DFT results

Q: What does RPBE ΔSCF on r²SCAN+rVV10 geometries give for a surface Mo atom (bonded to H, O and 10 Mo; 1.1 Å below the adsorbate-free surface's top heavy atom) beside the adsorbed product of the step H2O → OH* + H* (H2O dissociates at a bond to H) on half-monolayer (2×1) phase of O in triply coordinated sites on Mo(110) (θ = 0.89 nm⁻²) (remark: the product may have lower forms)?
A: The Mo 3d5/2 core-electron binding energy (CEBE) from E_F on a scale anchored to one measured line is 228.08 eV and the Mo 3d5/2 binding energy shift relative to the substrate peak is 0.18 eV.